First-principles data

Q: What does CCSD(T)//ωB97X-D3(BJ) give for the gas-phase ion-pair formation e⁻ + IrF2Cl → IrFCl⁺ + F⁻ + e⁻ (remark: not checked against measurements)?
A: The thermochemical threshold energy at 0 K is 10.12 eV.

Q: What does B3LYP-D4/C-PCM give for the intermediate in the aqueous cleavage of the Si-Si bond of Si(BH3⁻)(SiH3)(OH)-SiH3 (a cluster model of silicon with boron) by F⁻ (3 further explicit waters, etchant at 1 mol/L, direct path with no adduct; at this point: with the bond broken and a new group on the center) (remark: continuum solvation is poor at so high a charge)?
A: The Si-Si distance (bond to the leaving group) is 4.179 Å, the Si-F distance (new bond) is 1.673 Å and the angle between the new bond and the bond to the leaving group is 87 degrees.

Task: estimate the HSE06+rVV10 on r²SCAN+rVV10 geometries result for one K atom on free-standing monolayer h-BN with a four-atom hole (one N and its three neighbours) whose 6 rim atoms each carry one H (remark: the same calculation in r2SCAN+rVV10 missed its lab check).
Answer: binding energy (at its deepest site, against the free atom, positive if bound) 0.25 eV, energy relative to the free atom (at the transition state for passing through) 1.49 eV, energy relative to an adatom on the pristine sheet (at its deepest site) -0.06 eV and energy relative to an adatom on the pristine sheet (at the transition state for passing through) 1.68 eV

Task: estimate the DD-PBE0 on HSE06 geometries result for a substitutional F atom in diamond (C) (charge 0, spin 3/2, about C3v symmetry, nucleus: C with 4 C at 1.53 to 1.55 Å, 2.32 Å from the atom with the most spin, mean of 6 alike) (remark: a state with opposed spins is lower; not HSE06's ground state).
Answer: isotropic ¹³C hyperfine coupling a 12.8 MHz, axial ¹³C hyperfine coupling b (A∥ = a + 2b) 1.49 MHz and net spin on the atom (in its Voronoi cell) 0.036 electrons

Q: What does ωB97M-V//PBE0-D3(BJ) give for the gas-phase reaction [SbBr3]2 → 2 SbBr3 (remark: not checked against measurements; the dimer is a loose pair)?
A: The dissociation enthalpy at 298 K is 28.2 kJ/mol, the Gibbs energy of reaction at 298 K and 1 bar is -19 kJ/mol, the Gibbs energy of reaction at 500 K and 1 bar is -57 kJ/mol and the Gibbs energy of reaction at 700 K and 1 bar is -94 kJ/mol.

Task: estimate the HSE06 result for monoclinic CoGe (C2/m) (r2SCAN structure, axes b < c < a).
Answer: product ρλ of resistivity and mean free path (constant mean free path, from the conductivity's mean over directions) 12.2 ×10⁻¹⁶ Ω m²

Q: What does r2SCAN give for antipolar orthorhombic (Pbca) HfO2 with Ce on 6.25% of the cation sites, with the dopants filling adjacent cation planes in turn, normal to the polar phase's b axis (stress-free, Hf30Ce2O64 cell)?
A: The shortest edge of the pseudocubic cell is 5.037 Å, the middle edge of the pseudocubic cell is 5.088 Å and the longest edge of the pseudocubic cell is 5.250 Å.

Task: estimate the B2GP-PLYP-D3(BJ)//ωB97X-D3(BJ) result for the gas-phase dissociative ionization e⁻ + BMe3(PH3) → BMe2(PH3)⁺ + CH3 + 2 e⁻ (remark: not checked against measurements).
Answer: thermochemical threshold energy at 0 K 8.94 eV

Task: estimate the r2SCAN result for an O atom (bonded to 2 Ga and 1 Zn; 2.82 Å from the defect) (the lower in coupling of 2 such) at an O vacancy (charge 0; the missing O was bonded to 1 In, 1 Ga and 1 Zn; nearest metals Ga at 1.5 Å, In at 1.9 Å, Zn at 2.2 Å, Ga at 3.3 Å and Ga at 3.4 Å) in amorphous InGaZnO4 of low density (4.75 g/cm³) (remark: such values missed their lab check; a learned potential made the glass).
Answer: quadrupole coupling C_Q of ¹⁷O -4.13 MHz and field-gradient asymmetry η 0.81

Q: What does PBE0-D3(BJ)//ωB97X-D3(BJ) give for the gas-phase dissociative electron attachment e⁻ + Zr(MeCp)2 → Zr(MeCp)⁻ + MeCp (remark: not checked against measurements)?
A: The thermochemical threshold energy at 0 K is 4.04 eV.

Q: What does HSE06 ΔSCF on r²SCAN+rVV10 geometries give for a surface O atom (bonded to Si, and to Si of the adsorbate; 0.3 Å below the adsorbate-free surface's top heavy atom; one of 2 alike) beside the adsorbed product of the step O-H* + O-SiHCl2* → (O)2SiHCl* + HCl (earlier: SiHCl3 binds at O-H and loses Cl as HCl) on amorphous SiO2 with 4.1 OH per nm² (coverage 0.69 per nm²) (remark: its lab check passed, but had no case like this; one small patch, and a learned potential made the glass; the surface is metastable, as it has a lower form; the product may have lower forms)?
A: The core-level O 1s binding energy (from the vacuum level of the adsorbate-free surface, calibrated to one measured line) is 538.38 eV and the core-level O 1s binding-energy shift (relative to the substrate's own line) is 0.21 eV.

Task: estimate the rev-vdW-DF2 result for Cu(acac)2 adsorbed on Al-terminated θ-CuAl2(001) precovered with 2.7 CH3CH(CH2)CH3 per nm² (1.83 nm² cell, acac: acetylacetonate) (remark: the surface itself rearranges; it may split as it lands; the search may have missed a lower arrangement of the layer).
Answer: longest Cu-O bond length within the adsorbate 2.22 Å